Relaxed structures from a DFT study of the reaction SiH4(g) + NH2* → NH(SiH3)* + H2(g) (exchange with a surface group; the molecule's Si atom gives one of its own H atoms to the leaving group, and takes the surface's) at a surface Ga atom on otherwise clean GaN(10-10)

They can include metastable forms and reference structures, such as a clean host or a free molecule. Learned potentials proposed many of the starting structures, and made any amorphous part.

A slab (Ga48H23N49Si), relaxed in r2SCAN+rVV10 with the first 48 atoms held:
121
Lattice="12.7076 0 0 0 10.3482 0 0 0 25" pbc="T T F"
H 0 4.658 6
H 3.177 4.658 6
H 6.354 4.658 6
H 9.531 4.658 6
H 0 9.832 6
H 3.177 9.832 6
H 6.354 9.832 6
H 9.531 9.832 6
H 0 2.281 6.529
H 3.177 2.281 6.529
H 6.354 2.281 6.529
H 9.531 2.281 6.529
H 0 7.455 6.529
H 3.177 7.455 6.529
H 6.354 7.455 6.529
H 9.531 7.455 6.529
Ga 0 0 7.483
Ga 3.177 0 7.483
Ga 6.354 0 7.483
Ga 9.531 0 7.483
N 0 1.949 7.483
N 3.177 1.949 7.483
N 6.354 1.949 7.483
N 9.531 1.949 7.483
Ga 0 5.174 7.483
Ga 3.177 5.174 7.483
Ga 6.354 5.174 7.483
Ga 9.531 5.174 7.483
N 0 7.123 7.483
N 3.177 7.123 7.483
N 6.354 7.123 7.483
N 9.531 7.123 7.483
Ga 1.589 2.587 8.4
Ga 4.765 2.587 8.4
Ga 7.942 2.587 8.4
Ga 11.119 2.587 8.4
N 1.589 4.536 8.4
N 4.765 4.536 8.4
N 7.942 4.536 8.4
N 11.119 4.536 8.4
Ga 1.589 7.761 8.4
Ga 4.765 7.761 8.4
Ga 7.942 7.761 8.4
Ga 11.119 7.761 8.4
N 1.589 9.71 8.4
N 4.765 9.71 8.4
N 7.942 9.71 8.4
N 11.119 9.71 8.4
N 1.59 1.927 10.215
N 4.766 1.925 10.21
N 7.936 1.931 10.227
N 11.128 1.928 10.228
Ga 1.583 5.127 10.243
Ga 4.764 5.138 10.231
Ga 7.944 5.128 10.245
N 1.587 7.093 10.22
N 4.768 7.099 10.219
N 7.941 7.095 10.223
N 11.118 7.095 10.221
Ga 1.583 10.316 10.242
Ga 4.764 10.316 10.238
Ga 7.945 10.315 10.244
Ga 11.122 10.312 10.248
Ga 11.122 5.127 10.251
Ga 0.021 2.581 11.141
Ga 3.179 2.574 11.128
Ga 6.332 2.572 11.132
Ga 9.535 2.584 11.109
Ga -0.001 7.762 11.11
Ga 3.174 7.763 11.094
Ga 6.355 7.769 11.099
Ga 9.533 7.761 11.107
N 3.177 9.692 11.148
N 0.003 4.519 11.167
N 3.191 4.521 11.151
N 6.339 4.518 11.167
N 9.526 4.522 11.17
N 0.001 9.697 11.167
N 6.353 9.701 11.162
N 9.53 9.697 11.164
N 3.183 1.925 12.942
N 0.021 1.911 13.025
N 6.337 1.926 13.007
N 9.535 1.906 13.003
Ga 3.118 5.119 13.014
Ga 6.389 5.132 13.028
N 0.001 7.07 12.995
N 3.184 7.069 12.988
N 6.348 7.077 13.001
N 9.527 7.077 13
Ga 3.161 10.333 13.046
Ga 0.017 5.114 13.096
Ga 9.536 5.129 13.096
Ga 0.003 10.315 13.098
Ga 6.358 10.326 13.075
Ga 9.534 10.308 13.09
Ga 7.94 2.718 13.625
Ga 11.135 2.719 13.646
Ga 1.589 7.892 13.627
Ga 4.757 7.927 13.601
Ga 7.943 7.905 13.632
Ga 11.124 7.894 13.635
Ga 1.624 2.663 13.819
Ga 4.728 2.542 13.899
N 1.601 4.511 13.895
N 4.761 4.487 13.872
N 7.932 4.515 13.902
N 11.121 4.513 13.893
N 1.599 9.681 13.879
N 4.756 9.711 13.884
N 7.937 9.695 13.892
N 11.12 9.684 13.893
H 4.734 4.795 14.844
H 1.995 1.999 15.4
H 4.416 0.873 15.606
N 4.41 1.894 15.703
H 5.173 2.113 16.341
Si 2.747 2.561 16.719
H 3.431 3.888 16.756
H 1.378 2.991 17.19
H 3.098 1.586 17.79

A slab (Ga48H23N49Si), relaxed in r2SCAN+rVV10 with the first 48 atoms held:
121
Lattice="12.7076 0 0 0 10.3482 0 0 0 25" pbc="T T F"
H 0 4.658 6
H 3.177 4.658 6
H 6.354 4.658 6
H 9.531 4.658 6
H 0 9.832 6
H 3.177 9.832 6
H 6.354 9.832 6
H 9.531 9.832 6
H 0 2.281 6.529
H 3.177 2.281 6.529
H 6.354 2.281 6.529
H 9.531 2.281 6.529
H 0 7.455 6.529
H 3.177 7.455 6.529
H 6.354 7.455 6.529
H 9.531 7.455 6.529
Ga 0 0 7.483
Ga 3.177 0 7.483
Ga 6.354 0 7.483
Ga 9.531 0 7.483
N 0 1.949 7.483
N 3.177 1.949 7.483
N 6.354 1.949 7.483
N 9.531 1.949 7.483
Ga 0 5.174 7.483
Ga 3.177 5.174 7.483
Ga 6.354 5.174 7.483
Ga 9.531 5.174 7.483
N 0 7.123 7.483
N 3.177 7.123 7.483
N 6.354 7.123 7.483
N 9.531 7.123 7.483
Ga 1.589 2.587 8.4
Ga 4.765 2.587 8.4
Ga 7.942 2.587 8.4
Ga 11.119 2.587 8.4
N 1.589 4.536 8.4
N 4.765 4.536 8.4
N 7.942 4.536 8.4
N 11.119 4.536 8.4
Ga 1.589 7.761 8.4
Ga 4.765 7.761 8.4
Ga 7.942 7.761 8.4
Ga 11.119 7.761 8.4
N 1.589 9.71 8.4
N 4.765 9.71 8.4
N 7.942 9.71 8.4
N 11.119 9.71 8.4
N 1.596 1.93 10.22
N 4.763 1.924 10.211
N 7.936 1.931 10.222
N 11.124 1.927 10.224
Ga 1.586 5.126 10.244
Ga 4.764 5.137 10.232
Ga 7.944 5.127 10.244
N 1.589 7.093 10.22
N 4.766 7.099 10.22
N 7.942 7.094 10.221
N 11.118 7.095 10.221
Ga 1.587 10.317 10.243
Ga 4.764 10.314 10.242
Ga 7.943 10.316 10.244
Ga 11.12 10.311 10.246
Ga 11.121 5.128 10.25
Ga 0.015 2.583 11.124
Ga 3.191 2.57 11.145
Ga 6.331 2.57 11.133
Ga 9.529 2.583 11.107
Ga -0.001 7.759 11.106
Ga 3.174 7.767 11.096
Ga 6.356 7.769 11.097
Ga 9.532 7.761 11.106
N 0.003 4.522 11.168
N 3.19 4.518 11.158
N 6.34 4.518 11.162
N 9.527 4.521 11.17
N 0.001 9.695 11.163
N 3.175 9.697 11.159
N 6.354 9.699 11.16
N 9.53 9.697 11.164
N 0.01 1.91 13.002
N 3.195 1.93 12.979
N 6.335 1.927 12.986
N 9.53 1.907 13.002
Ga 3.128 5.118 13.021
Ga 6.388 5.126 13.024
N 0.002 7.073 12.997
N 3.179 7.07 12.991
N 6.351 7.072 12.995
N 9.528 7.076 12.999
Ga 0.012 5.119 13.096
Ga 9.532 5.127 13.097
Ga 3.172 10.339 13.07
Ga 6.358 10.333 13.076
Ga 9.531 10.309 13.089
Ga 12.705 10.315 13.082
Ga 7.926 2.712 13.629
Ga 11.126 2.72 13.634
Ga 1.589 7.901 13.624
Ga 4.762 7.922 13.596
Ga 7.941 7.905 13.628
Ga 11.121 7.897 13.632
Ga 1.614 2.681 13.743
N 1.599 4.51 13.904
N 4.763 4.496 13.87
N 7.932 4.511 13.901
N 11.121 4.512 13.897
N 1.59 9.692 13.89
N 4.763 9.701 13.878
N 7.937 9.693 13.891
N 11.12 9.687 13.892
Ga 4.756 2.534 13.984
H 4.752 4.816 14.838
H 1.692 1.896 15.427
N 4.611 2.01 15.768
H 4.918 1.051 15.893
H 5.109 2.585 16.437
H 2.83 10.255 16.424
Si 1.805 0.942 16.6
H 0.443 0.366 16.719
H 2.076 1.831 17.753

A slab (Ga48H23N49Si), relaxed in r2SCAN+rVV10 with the first 48 atoms held:
121
Lattice="12.7076 0 0 0 10.3482 0 0 0 25" pbc="T T F"
H 0 4.658 6
H 3.177 4.658 6
H 6.354 4.658 6
H 9.531 4.658 6
H 0 9.832 6
H 3.177 9.832 6
H 6.354 9.832 6
H 9.531 9.832 6
H 0 2.281 6.529
H 3.177 2.281 6.529
H 6.354 2.281 6.529
H 9.531 2.281 6.529
H 0 7.455 6.529
H 3.177 7.455 6.529
H 6.354 7.455 6.529
H 9.531 7.455 6.529
Ga 0 0 7.483
Ga 3.177 0 7.483
Ga 6.354 0 7.483
Ga 9.531 0 7.483
N 0 1.949 7.483
N 3.177 1.949 7.483
N 6.354 1.949 7.483
N 9.531 1.949 7.483
Ga 0 5.174 7.483
Ga 3.177 5.174 7.483
Ga 6.354 5.174 7.483
Ga 9.531 5.174 7.483
N 0 7.123 7.483
N 3.177 7.123 7.483
N 6.354 7.123 7.483
N 9.531 7.123 7.483
Ga 1.589 2.587 8.4
Ga 4.765 2.587 8.4
Ga 7.942 2.587 8.4
Ga 11.119 2.587 8.4
N 1.589 4.536 8.4
N 4.765 4.536 8.4
N 7.942 4.536 8.4
N 11.119 4.536 8.4
Ga 1.589 7.761 8.4
Ga 4.765 7.761 8.4
Ga 7.942 7.761 8.4
Ga 11.119 7.761 8.4
N 1.589 9.71 8.4
N 4.765 9.71 8.4
N 7.942 9.71 8.4
N 11.119 9.71 8.4
N 1.594 1.929 10.219
N 4.769 1.924 10.21
N 7.934 1.931 10.222
N 11.118 1.928 10.226
Ga 1.587 5.127 10.244
Ga 4.766 5.137 10.233
Ga 7.943 5.126 10.244
N 1.588 7.093 10.221
N 4.766 7.099 10.22
N 7.942 7.093 10.22
N 11.12 7.095 10.221
Ga 1.587 10.315 10.245
Ga 4.765 10.314 10.242
Ga 7.943 10.319 10.242
Ga 11.12 10.312 10.246
Ga 11.119 5.128 10.25
Ga 0.008 2.582 11.115
Ga 3.197 2.569 11.13
Ga 6.337 2.571 11.147
Ga 9.52 2.584 11.121
Ga 0 7.762 11.106
Ga 3.174 7.768 11.097
Ga 6.356 7.767 11.096
Ga 9.531 7.758 11.104
N 0.003 4.52 11.168
N 3.19 4.517 11.158
N 6.341 4.519 11.161
N 9.527 4.523 11.169
N -0.001 9.698 11.166
N 3.177 9.697 11.158
N 6.356 9.698 11.16
N 9.528 9.695 11.162
N 0.011 1.908 13.012
N 3.194 1.924 12.968
N 6.332 1.932 12.99
N 9.527 1.91 13
Ga 3.14 5.123 13.021
Ga 6.4 5.12 13.026
N 0.002 7.074 12.997
N 3.18 7.069 12.992
N 6.355 7.073 12.994
N 9.527 7.076 12.997
Ga 0.002 5.124 13.095
Ga 9.521 5.121 13.097
Ga 0 10.31 13.094
Ga 3.17 10.333 13.077
Ga 6.353 10.34 13.068
Ga 9.535 10.314 13.076
Ga 11.121 2.722 13.634
Ga 1.59 7.9 13.628
Ga 4.765 7.92 13.596
Ga 7.941 7.907 13.623
Ga 11.119 7.896 13.629
Ga 1.621 2.706 13.661
Ga 7.923 2.684 13.722
N 1.599 4.512 13.897
N 4.769 4.497 13.866
N 7.933 4.509 13.908
N 11.118 4.514 13.896
N 1.593 9.687 13.887
N 4.767 9.699 13.877
N 7.939 9.701 13.899
N 11.116 9.687 13.893
Ga 4.751 2.535 13.984
H 4.754 4.81 14.837
H 7.849 1.839 15.439
N 4.454 2.049 15.748
H 4.532 1.051 15.905
H 9.2 0.087 16.443
H 6.701 10.245 16.403
Si 7.888 0.76 16.505
H 4.964 2.531 16.477
H 7.805 1.579 17.745

A slab (Ga48H19N49), relaxed in r2SCAN+rVV10 with the first 48 atoms held:
116
Lattice="12.7076 0 0 0 10.3482 0 0 0 25" pbc="T T F"
H 0 4.658 6
H 3.177 4.658 6
H 6.354 4.658 6
H 9.531 4.658 6
H 0 9.832 6
H 3.177 9.832 6
H 6.354 9.832 6
H 9.531 9.832 6
H 0 2.281 6.529
H 3.177 2.281 6.529
H 6.354 2.281 6.529
H 9.531 2.281 6.529
H 0 7.455 6.529
H 3.177 7.455 6.529
H 6.354 7.455 6.529
H 9.531 7.455 6.529
Ga 0 0 7.483
Ga 3.177 0 7.483
Ga 6.354 0 7.483
Ga 9.531 0 7.483
N 0 1.949 7.483
N 3.177 1.949 7.483
N 6.354 1.949 7.483
N 9.531 1.949 7.483
Ga 0 5.174 7.483
Ga 3.177 5.174 7.483
Ga 6.354 5.174 7.483
Ga 9.531 5.174 7.483
N 0 7.123 7.483
N 3.177 7.123 7.483
N 6.354 7.123 7.483
N 9.531 7.123 7.483
Ga 1.589 2.587 8.4
Ga 4.765 2.587 8.4
Ga 7.942 2.587 8.4
Ga 11.119 2.587 8.4
N 1.589 4.536 8.4
N 4.765 4.536 8.4
N 7.942 4.536 8.4
N 11.119 4.536 8.4
Ga 1.589 7.761 8.4
Ga 4.765 7.761 8.4
Ga 7.942 7.761 8.4
Ga 11.119 7.761 8.4
N 1.589 9.71 8.4
N 4.765 9.71 8.4
N 7.942 9.71 8.4
N 11.119 9.71 8.4
N 1.573 1.922 10.196
N 4.779 1.922 10.196
N 7.929 1.935 10.245
N 11.135 1.933 10.244
Ga 1.576 5.129 10.24
Ga 4.769 5.14 10.229
Ga 7.945 5.125 10.248
N 1.581 7.092 10.217
N 4.776 7.098 10.217
N 7.94 7.094 10.225
N 11.12 7.094 10.222
Ga 1.58 10.314 10.237
Ga 4.767 10.314 10.236
Ga 7.945 10.317 10.248
Ga 11.125 5.123 10.255
Ga 11.124 10.316 10.252
Ga 3.173 2.581 11.06
Ga 9.536 2.584 11.123
N 3.189 4.527 11.138
Ga 3.174 7.752 11.083
Ga 6.357 7.774 11.103
Ga 9.534 7.761 11.108
Ga 12.706 7.763 11.114
N 3.176 9.672 11.122
Ga 0.037 2.576 11.175
Ga 6.318 2.568 11.159
N 0.006 4.516 11.177
N 6.339 4.513 11.174
N 9.527 4.522 11.175
N 0.003 9.702 11.177
N 6.352 9.708 11.172
N 9.531 9.698 11.168
N 3.171 1.893 12.802
N 9.532 1.912 13.022
Ga 3.11 5.127 13.001
Ga 6.387 5.128 13.032
N 0.006 7.065 13
N 3.184 7.073 12.98
N 6.345 7.076 13.005
N 9.53 7.076 13.002
Ga 3.162 10.322 12.999
N 0.073 1.923 13.091
N 6.288 1.933 13.085
Ga 0.03 5.101 13.107
Ga 9.54 5.125 13.1
Ga 0.013 10.327 13.113
Ga 6.349 10.33 13.098
Ga 9.536 10.31 13.095
Ga 1.591 7.898 13.625
Ga 4.755 7.934 13.6
Ga 7.944 7.904 13.63
Ga 11.128 7.895 13.632
Ga 7.925 2.717 13.656
Ga 11.153 2.714 13.662
Ga 4.601 2.539 13.89
Ga 1.753 2.655 13.89
N 1.614 4.511 13.916
N 4.753 4.483 13.866
N 7.933 4.518 13.908
N 11.125 4.511 13.902
N 1.613 9.687 13.89
N 4.741 9.718 13.879
N 7.937 9.693 13.895
N 11.124 9.685 13.897
H 4.725 4.807 14.833
N 3.245 2.246 15.373
H 3.238 1.273 15.677
H 3.252 2.821 16.211

A slab (Ga48H21N49Si), relaxed in r2SCAN+rVV10 with the first 48 atoms held:
119
Lattice="12.7076 0 0 0 10.3482 0 0 0 25" pbc="T T F"
H 0 4.658 6
H 3.177 4.658 6
H 6.354 4.658 6
H 9.531 4.658 6
H 0 9.832 6
H 3.177 9.832 6
H 6.354 9.832 6
H 9.531 9.832 6
H 0 2.281 6.529
H 3.177 2.281 6.529
H 6.354 2.281 6.529
H 9.531 2.281 6.529
H 0 7.455 6.529
H 3.177 7.455 6.529
H 6.354 7.455 6.529
H 9.531 7.455 6.529
Ga 0 0 7.483
Ga 3.177 0 7.483
Ga 6.354 0 7.483
Ga 9.531 0 7.483
N 0 1.949 7.483
N 3.177 1.949 7.483
N 6.354 1.949 7.483
N 9.531 1.949 7.483
Ga 0 5.174 7.483
Ga 3.177 5.174 7.483
Ga 6.354 5.174 7.483
Ga 9.531 5.174 7.483
N 0 7.123 7.483
N 3.177 7.123 7.483
N 6.354 7.123 7.483
N 9.531 7.123 7.483
Ga 1.589 2.587 8.4
Ga 4.765 2.587 8.4
Ga 7.942 2.587 8.4
Ga 11.119 2.587 8.4
N 1.589 4.536 8.4
N 4.765 4.536 8.4
N 7.942 4.536 8.4
N 11.119 4.536 8.4
Ga 1.589 7.761 8.4
Ga 4.765 7.761 8.4
Ga 7.942 7.761 8.4
Ga 11.119 7.761 8.4
N 1.589 9.71 8.4
N 4.765 9.71 8.4
N 7.942 9.71 8.4
N 11.119 9.71 8.4
N 1.572 1.922 10.198
N 4.782 1.921 10.193
N 7.924 1.936 10.246
N 11.123 1.933 10.237
Ga 1.575 5.143 10.23
Ga 7.952 5.13 10.246
Ga 4.772 5.153 10.224
N 1.582 7.091 10.213
N 4.762 7.103 10.224
N 7.94 7.095 10.225
N 11.132 7.098 10.227
Ga 1.578 10.303 10.238
Ga 4.766 10.306 10.235
Ga 7.942 10.314 10.249
Ga 11.12 10.307 10.247
Ga 11.132 5.136 10.261
Ga 3.18 2.567 11.046
Ga 0.019 2.576 11.142
Ga 9.528 2.586 11.12
N 3.18 4.517 11.14
Ga 3.148 7.759 11.128
Ga 6.35 7.777 11.104
Ga 9.541 7.757 11.11
N 3.177 9.675 11.111
Ga 6.315 2.569 11.16
N 0.027 4.518 11.209
N 6.341 4.514 11.164
N 9.535 4.524 11.182
Ga 0.023 7.757 11.159
N 6.352 9.713 11.172
N 9.527 9.696 11.163
N 12.702 9.695 11.151
N 3.197 1.864 12.795
Ga 3.159 5.195 12.94
N 0.016 1.899 13.03
N 9.516 1.913 13.017
Ga 6.415 5.143 13.012
N 0.028 7.091 13.012
N 3.151 7.101 12.992
N 6.351 7.08 13.003
N 9.526 7.076 13.007
Ga 3.152 10.262 13.003
N 6.261 1.942 13.103
Ga 9.545 5.132 13.111
Ga 12.705 5.163 13.105
Ga 0.013 10.27 13.075
Ga 6.336 10.329 13.103
Ga 9.532 10.306 13.088
Ga 11.13 2.71 13.65
Ga 4.741 7.913 13.607
Ga 7.944 7.915 13.631
Ga 11.139 7.888 13.631
Ga 7.909 2.713 13.659
Ga 1.688 2.43 13.776
N 4.764 4.513 13.837
Ga 4.561 2.591 13.873
N 1.647 4.455 13.932
N 7.938 4.515 13.909
N 11.14 4.505 13.922
N 1.599 9.717 13.864
N 4.743 9.7 13.875
N 7.932 9.705 13.891
N 11.116 9.682 13.882
Ga 1.58 7.852 14.06
H 4.759 4.85 14.799
N 2.911 2.69 15.388
H 1.568 7.155 15.461
Si 2.156 4.282 15.6
H 3.13 5.304 16.06
H 2.912 2.033 16.162
H 1.029 4.209 16.561
